DFT results

the aqueous equilibrium [ZrCl(OH)3(H2O)2] ⇌ [ZrCl(OH)4(H2O)]⁻ + H⁺ | DLPNO-CCSD(T)/CBS//B3LYP-D4 plus ωB97M-V/SMD solvation with no outer waters and a literature proton hydration energy (remark: the same calculation in ωB97M-V/SMD missed its lab check; the method's mean absolute error on like measurements is 4.4 log units) | −log₁₀ K_a (T = 25 °C): 8.7
free-standing fluorite-type CeO2 (Fm-3m) nanosheet with (111) faces and 8 cation layers, bare | one-shot HSE06 on r2SCAN+rVV10 orbitals and geometries (remark: not checked against measurements; the k-mesh can miss a band edge) | VBM depth below the mean vacuum level of the two faces: 7.18 eV
oxidative addition Ir(CH2CHCH2)(CO)2(g) + Si2H6(g) → Ir(CH2CHCH2)(SiH3)2(CO)2(g) | r2SCAN-D4//ωB97X-D3(BJ) (remark: the same calculation in ωB97M-V missed its lab check on activation energies) | ΔH‡(298 K) relative to separated reactants on the singlet surface: 23.3 kJ/mol
(101) surface of α-cristobalite SiO2 with a single-silanol density of 4.9 nm⁻², surface O atom (bonded to H and Si, and to Sn of the adsorbate; donating an H bond to O; level with the adsorbate-free surface's top heavy atom) beside the adsorbed product of the step Sn-O-H* + HfCl4 → Sn-O-HfCl3* + HCl (earlier: SnCl4 binds at O-H and loses Cl as HCl, then H2O replaces the grafted group's Cl with OH, releasing HCl (three times)), coverage 0.61 per nm² | r2SCAN+rVV10 (remark: the product may have lower forms) | O–H bond length: 0.98 Å | O–Si bond length: 1.69 Å | substrate–adsorbate bond distance d(O–Sn): 2.26 Å | H···acceptor distance of the hydrogen bond donated to O: 2.24 Å
otherwise H-covered Si(001)-2×1, reaction Si3H8(g) → Si2H5* + SiH3* (dissociative adsorption) at the two atoms of one dimer (bare Si and bare Si), 2.36 nm² cell | HSE06-D3(BJ)//r2SCAN+rVV10 with a CCSD(T) cluster correction (remark: r2SCAN+rVV10 missed its lab check on barriers; a lower path may exist) | activation barrier from the adsorbed state: 0.78 eV | relative energy of the transition state (zero = separated reactants): 0.14 eV | reverse activation barrier E_a(rev): 3.06 eV | effective energy barrier (largest climb from any state to any later state on the path): 0.78 eV
hydroxylated monoclinic ZrO2(-111), with 4.5 bridging OH per nm², (ethylcyclopentadienyl)(pyrrolyl)ruthenium adsorbed, 1.33 nm² cell, gas at 10 Pa | transition-state theory on rev-vdW-DF2//r2SCAN+rVV10 (remark: not checked against measurements) | log10 of the equilibrium site occupancy (fraction of sites) by the intact molecule at 250 °C, neglecting reactions: -2.0
amorphous indium gallium oxide with an atomic In:Ga ratio of 3:1, In atom (neighbours O at 2.09, 2.15, 2.17, 2.24 and 2.39 Å; H at 1.82 Å; nearest metal In at 3.20 Å; 1.82 Å from the defect) at interstitial H (charge -1; as H on metal; nearest metals In at 1.8 Å, In at 1.9 Å, Ga at 2.8 Å, Ga at 3.0 Å and Ga at 3.7 Å) | HSE06 on r2SCAN geometries (remark: such values missed their lab check, which had only other elements; a learned potential made the glass; usually not the lowest form at this charge) | ¹¹⁵In nuclear quadrupole coupling constant (C_Q): 92 MHz | η_Q: 0.29
first transition state in the aqueous cleavage of the Si-N bond of Si(NH2)2F-NHSiH3 (a cluster model of silicon nitride) by acetic acid, 3 further explicit waters, etchant at 1 mol/L, associative path; at this point: Si-O forms | B3LYP-D4/C-PCM | d(Si–N) for the bond to the leaving group: 1.696 Å | imaginary frequency (absolute value): 118 cm^-1 | length of the forming Si–O bond: 2.377 Å | attack angle relative to the bond to the leaving group: 83 °
SrNi2Ge [P63/mmc] | r2SCAN + spin-orbit coupling (remark: not checked against measurements) | electron-phonon coupling parameter: 0.304 | λ_tr (∥ a): 0.308 | transport electron-phonon coupling strength λ_tr for current along c: 0.278 | Allen-Dynes logarithmic average phonon frequency: 14.5 meV
rutile SnO2 [P42/mnm], vacancy of Sn, charge -3, spin 1/2, about C1 symmetry, nucleus: Sn with 6 O at 2.01 to 2.08 Å, 2.06 Å from the atom with the most spin | DD-PBE0 on HSE06 geometries | spin density integrated over the atom's Voronoi cell: -0.007 electrons
SiCl adsorbed on the Co(0001) surface | rev-vdW-DF2 (remark: some starts fell apart, so it may be short-lived) | Bader charge on the adsorbate (net): 0.29 e | ΔWF on adsorption, 0.85 nm² per adsorbate: 0.03 eV | maximum harmonic vibrational wavenumber of the adsorbate: 592 cm^-1
tetragonal polymorph of Hf0.5Zr0.5O2 (P42/nmc) with 12.5% of its cation sites taken by Lu and 12.5% by Nb, stress-free, one quasi-random Hf12Zr12Lu4Nb4O64 cell | r2SCAN+rVV10 | Bader charge of Lu (average): 2.24 e | Bader charge of Hf (average): 2.74 e | Bader charge of Zr (average): 2.70 e | Bader charge of Nb (average): 2.84 e | Bader charge of O (average): -1.34 e
one added water molecule (whole or as two hydroxyls) in amorphous In-Ga-Zn oxide (In:Ga:Zn = 2:1:3), at a site beside a void where it rests at charge 0 as two hydroxyls, with O bonded to Ga at 2.02 Å, In at 2.12 Å, and O bonded to Ga at 1.89 Å, Zn at 2.06 Å, In at 2.43 Å | HSE06 (relaxed in HSE06) (remark: a learned potential made the glass; not checked against measurements, and a related check on crystals missed; one site in one model) | dissociation energy ΔE_diss (intact molecule → two hydroxyls): -0.53 eV
Mo3Si [Pm-3n], free-standing 0.43 nm thick (100) film, 3 atomic layers, both faces Mo/Si-terminated, 300 K, current along the more conductive in-plane <100> axis | RPBE on rescaled r2SCAN geometries (remark: not checked against measurements) | ballistic conductance divided by width (G_b/W): 5.18 G₀/nm | ballistic conductance normalised to cross-sectional area: 0.931 ×10¹⁵ S/m² | ratio of ballistic conductance per cross-sectional area to that of the bulk: 1.16 | (σ/τ)/(σ/τ)_bulk at equal constant τ: 0.923 | majority-spin ballistic conductance fraction G_maj/(G_maj + G_min): 44 %
amorphous Ga2O3, O atom (bonded to 3 Ga at 1.83 to 1.93 Å), defect-free, quenched sample 3 | r2SCAN with semicore states (remark: such values missed their lab check; a learned potential made the glass) | ¹⁷O quadrupole coupling constant (C_Q): 5.58 MHz
polar orthorhombic (Pca21) Hf0.5Zr0.5O2 with Sc on 6.25% of the cation sites and compensating vacancies on 1.56% of the O sites, clamped to the polar phase's (001) plane at +1% biaxial strain, in its own lowest orientation, one quasi-random Hf15Zr15Sc2O63 cell | PBEsol (remark: not checked against measurements) | shortest cell edge in the pseudocubic setting: 5.008 Å | intermediate pseudocubic lattice parameter: 5.084 Å | length of the longest pseudocubic cell edge: 5.285 Å
bare W(110) vs. amorphous Si3N4 (4.3 nm⁻² NH2, 4.3 nm⁻² NH), initial uptake of MoF6 after the inhibitor 3-hexyne (100 Pa; a full layer wherever it stays), precursor at 10 Pa | transition-state theory on r2SCAN+rVV10 (no better than guessing on published processes) (remark: this method missed its lab check on sticking probabilities; first steps on ideal surfaces, not a film's selectivity; one patch of a glass that a learned potential made; the limits are for a further step that takes 1 s or no time; the slab has a lower form; this approach missed its lab check on selectivity; uptake on W(110) is rough) | lower limit of the common logarithm of the W(110)-to-Si3N4 uptake-rate ratio at 250 °C: -3.0 | lower limit of the common logarithm of the W(110)-to-Si3N4 uptake-rate ratio at 400 °C: -5.2 | lower limit of the common logarithm of the W(110)-to-Si3N4 uptake-rate ratio at 550 °C: -6.4 | upper bound on log10 of the uptake-rate ratio, W(110) to Si3N4, at 250 °C: 0.2 | upper bound on log10 of the uptake-rate ratio, W(110) to Si3N4, at 400 °C: 1.0 | upper bound on log10 of the uptake-rate ratio, W(110) to Si3N4, at 550 °C: 1.7
sinoite (Si2N2O), antisite oxygen on the nitrogen sublattice paired with antisite oxygen on the nitrogen sublattice, charge -2, atom: Si with 1 O at 1.67 Å and 2 N at 1.78 to 1.82 Å, 1.7 Å from the defect | r²SCAN (remark: the vacancy's electrons may be shared out unevenly) | ground-state Bader charge of Si: 1.92 e | Bader charge difference Δq of Si (defective minus pristine crystal): -1.21 e
C [Fd-3m], F on C's site, neutral, 1 unpaired electron | HSE06 (remark: its small supercell probably lowers the symmetry; from a small supercell, whose images affect the defect strongly) | F self-force constant along the softest principal axis: 11.9 eV/Å² | on-site force constant of F along the intermediate principal axis: 12.5 eV/Å² | largest eigenvalue of the on-site force-constant matrix of F: 45.6 eV/Å²
(111)-oriented bixbyite-phase Y2O3 with HF adsorbed on its previously bare surface at an areal density of 3.1 nm⁻², 1.94 nm² cell | r2SCAN+rVV10 (remark: from a provisional projection) | average ICOHP of the H-O bonds for added H coordinated to 1 O: -9.37 eV | mean ICOBI per H–O bond, added H with 1 O neighbours: 0.83
the reaction Ru(cymene)(chd)* → Ru(cyclo[C(C(CH3)2)CHCHC(CH3)CHCH])(chd)* + H* on Ru(0001) precovered with 0.6 cymene per nm², 1.59 nm² cell, chd: 1,3-cyclohexadiene, cymene: p-cymene | harmonic transition-state theory on r2SCAN+rVV10//rev-vdW-DF2 (remark: the same calculation in rev-vdW-DF2 missed its lab check on clean surfaces' barriers; may be too fast, as any rise to the separated fragments isn't counted) | log10 k_fwd (s⁻¹) at 200 °C: 11.3 | log10 k_fwd (s⁻¹) at 300 °C: 11.6 | log10 k_fwd (s⁻¹) at 400 °C: 11.9
Ge-Sn bond breaking by H2O in the water-solvated GeH3-SnH3 cluster model of GeSn, 3 further explicit waters, in pure water, direct path with no adduct | PBE0-D3(BJ)/SMD//B3LYP-D4 (remark: this method missed its lab check) | free energy of the pre-reaction complex with respect to the isolated reactants at 25 °C: 17.1 kJ/mol | Gibbs free energy of the intermediate (bond cleaved, new group on the central atom) relative to the separated reactants at 25 °C: 124.8 kJ/mol | Gibbs free energy change from the isolated reactants to the second transition state (hydrogen transfer) at 25 °C: 134.3 kJ/mol | relative free energy of the product complex (PC) at 25 °C, with the sum of the isolated reactants set to zero: 56.9 kJ/mol
[Si(C2HO4)(OH)3(H2O)] dissolved in water, trigonal bipyramidal, singlet, ligand bound by 1 carboxyl O, protonated at carboxyl O; ligand, in any protonation state: oxalate | ωB97M-V/SMD//B3LYP-D4 with no outer waters | intrinsic atomic orbital partial charge on silicon: 1.90 e | intrinsic atomic orbital charge on the oxalate ligand: -0.61 e | mean IAO partial charge on the OH ligands: -0.50 e | IAO charge on the water ligand: 0.22 e | partial charge on the most positive H atom from intrinsic atomic orbital analysis: 0.450 e
single Ti adatom on free-standing pristine graphene under 6% biaxial tensile strain, where it lands | r2SCAN+rVV10 (remark: the spin state depends on the k-mesh) | Hirshfeld magnetic moment of Ti: 1.92 μ_B | total magnetic moment: 2 μ_B
O atom transfer from adsorbed HCO to the Al-terminated θ-CuAl2(001) surface, leaving CH* | rev-vdW-DF2 (remark: this method missed its lab check) | activation energy from the adsorbed reactant: 0.63 eV
Mg3CdTe4 [P-43m], cadmium-site manganese, an ordered alloy | r2SCAN+rVV10 | d_NN(Mn–Te) at q = 0: 2.75 Å | off-center distance of the Mn dopant, charge state 0: 0.00 Å
fcc Al, interstitial oxygen diffusion, path: the lowest for long-range travel | RPBE (remark: the same calculation in PBEsol missed its lab check) | lowest principal component of the activation elastic dipole tensor, transition state minus the orientation average of the ground state (positive if the crystal expands): -1.0 eV | middle principal value of the elastic dipole difference between the transition state and the orientational average of the ground state, positive for expansion: 1.6 eV | largest principal value of the saddle-point elastic dipole tensor relative to the orientationally averaged ground-state dipole tensor (positive for lattice expansion): 3.0 eV
*AlH3Br + *TiBr3 → *TiHBr3 + *AlH2Br on Al-terminated Al3Ti(110) | harmonic transition-state theory on optB88-vdW//rev-vdW-DF2 (remark: the same calculation in rev-vdW-DF2 missed its lab check on barriers; the program warned about an electronic state; no saddle was found on the path) | common logarithm of the rate constant of the forward reaction in s⁻¹ per site, at 200 °C and unit coverages: 10.9 | common logarithm of the rate constant of the forward reaction in s⁻¹ per site, at 300 °C and unit coverages: 11.4 | common logarithm of the rate constant of the forward reaction in s⁻¹ per site, at 400 °C and unit coverages: 11.7
interstitial hydrogen near the interface between GeO2 and Ge(001), 1.7 Å into the amorphous GeO2 from interface 1, bonded to 1 O at charge +1, bonded to 1 H at charge -1 | TASK (remark: one site in one model; its rebonding leaves an atom further out short of a bond; the defect moves or rebonds away from this site; the H stays a proton, with its electrons on the stack's own atoms; its depth differs with its charge; the same calculation in HSE06 missed its lab check) | spacing of the (q/q−1) and (q+1/q) charge transition levels, U_eff = ε(q/q−1) − ε(q+1/q), at q = 0: -1.32 eV
unsupported w-GaN(10-10) film (P6_3mc, 3 cation layers), bare | HSE06 on r2SCAN+rVV10 geometries (remark: not checked against measurements) | specific surface energy (mean of both faces): 1.76 J/m^2 | energy relative to bulk wurtzite (P63mc): 603.5 meV per cation | absolute vacuum-level difference between the two surfaces: 0.00 eV
homogeneous gas reaction MoO2I2 + SiH4 → MoO(SiH3)(OH)I2 (addition route) | r2SCAN-D4//ωB97X-D3(BJ) (remark: not checked against measurements) | heat of reaction ΔH at 298 K: 50.3 kJ/mol
wurtzite AlN, vacancy on the nitrogen sublattice paired with a vacancy on the aluminum sublattice, charge +1, spin 1/2, about C1 symmetry, nucleus: N with 3 Al at 1.86 to 1.88 Å, with the most spin | r2SCAN on HSE06 geometries | C_Q(¹⁴N): 5.04 MHz | spin density integrated over the atom's Voronoi cell: 0.758 electrons